Computed values

27H-SiC [P3m1], +1% uniaxial strain along [11-20] | GFN1-xTB (tight binding) | calculated bandgap 2.2 eV [measured: unstrained SiC (phase not stated): band gap 3.0 eV (indirect, at low temperature)]
SmNiSi [No. 109] | MACE-MPA-0 (machine-learned potential) | average volume per atom 19 Å3/atom
Cu5S [No. 12] | DFT (PBEsol) | theoretical density 8.161 g/cc | mean nearest-neighbour (NN) spacing 2.512 Å | cell length a 8.140 Å | b-axis length 3.458 Å | c lattice constant 5.353 Å | conventional unit cell angle β 109.1 °
ScAuGa [P-6m2] | r2SCAN meta-GGA | average volume per atom 18 Å3/atom
CaPt2ZnSn [No. 129] | PET-OMat-S (machine-learned potential) | second-order elastic constant C44 26.22 GPa | Poisson's ratio (Voigt–Reuss–Hill average) 0.410 | longitudinal sound speed in the polycrystalline material 3.361 km/s | polycrystalline shear wave velocity 1.315 km/s | θD from the mean sound velocity 161.5 K
VRu3 [No. 221] | optB88-vdW | formation enthalpy -0.1 eV atom⁻¹
Mo2CoNiSi2 [F-43m] | PET-OMat-S (machine-learned potential) | softest optical mode frequency at q = 0 (negative if unstable) 66.22 cm⁻¹
Sc3Hf2TaCo6 [No. 65], same cell size and shape as Sc3Hf2TaIr6 | optB88-vdW | calculated bandgap 0.0 eV